Calculated properties

Mg₂RhAu(110) slab (Fm-3m, cubic), d_slab = 6.7 Å; DFT (PBEsol); work function 4.29 eV
Cu₅Al(10-10) slab (P-62m, hexagonal), d_slab = 7.6 Å; DFT (PBEsol); work function 4.64 eV
NbSn₂S₆, neutral S vacancy (next to 1 Nb and 2 Sn) in a sheet, 27-atom supercell; DFT (PBEsol) (remark: doubtful); work function 5.53 eV
TaSn₂S₆ (C2/m, monoclinic), ultrathin sheet, layer number N = 1; BEEF-vdW; work function 5.74 eV
ZnAl(100) slab (P4/nmm, tetragonal), d_slab = 7.0 Å; HSE06 hybrid DFT; work function 3.85 eV
NiSnBi, (11-20) slab, film thickness ~8 Å, plane indexed on the ordered lattice; HSE06 hybrid DFT; work function 4.42 eV
Ag₂CuAl₂(11-20) slab (R3m, rhombohedral), d_slab = 4.3 Å; DFT (PBEsol); work function 4.28 eV
V₃Zn₂N(001) slab (P4₁32, cubic), d_slab = 6.5 Å; r2SCAN+rVV10; work function 4.14 eV
Zr2Rh2In (P4/mbm), (100) surface, 11.2 Å film; optB88-vdW; work function 3.37 eV
BaNiSi (P4/nmm), (100) surface, 10.0 Å film; r2SCAN+rVV10; work function 2.78 eV
BiSb₂Te₄ (R-3m, rhombohedral), ultrathin sheet, 2 ML; HSE03; work function 4.33 eV
Ni₄InSb(010) slab (Cmcm, orthorhombic), d_slab = 8.7 Å; DFT (PBEsol); work function 4.12 eV
full-Heusler ZrNi₂Ga(110) slab, d_slab = 6.4 Å; r2SCAN+SOC; work function 3.86 eV
Zr₃PtPd₂Zn₃(10-10) slab (P-62m, hexagonal), d_slab = 6.2 Å; DFT (PBEsol); work function 3.79 eV
Ta₂W(11-20) slab (P-3m1, trigonal), d_slab = 9.1 Å; r2SCAN meta-GGA; work function 4.77 eV
NiAu, (001) film, about 14 Å thick, with Cu for the outermost Au; DFT (PBEsol); work function 4.46 eV
IrRhNi₂Al₄(110) slab (P4/mmm, tetragonal), d_slab = 10.4 Å; DFT-LDA; work function 4.89 eV
NiB₄(11-20) slab (R-3m, rhombohedral), d_slab = 10.1 Å; HSE06 hybrid DFT; work function 5.17 eV
Pt₃Pd₂Zn₄(11-20) slab (P-3m1, trigonal), d_slab = 6.4 Å; DFT (PBEsol); work function 5.06 eV
YRh₂Sn(100) slab (I4/mmm, tetragonal), d_slab = 4.5 Å; DFT-LDA; work function 3.78 eV
Y₃Cu₄Si₂(110) slab (C2/m, monoclinic), d_slab = 7.6 Å; r2SCAN+SOC; work function 3.92 eV
SrCa₂Zn₃(110) slab (P4/mmm, tetragonal), d_slab = 5.2 Å; HSE06 hybrid DFT; work function 2.95 eV
CePtSi(100) slab (I4₁md, tetragonal), d_slab = 4.1 Å; DFT (PBEsol); work function 3.01 eV
Pt2Ag3 (P42/m), (001) surface, 8.0 Å film; r2SCAN+SOC; work function 4.87 eV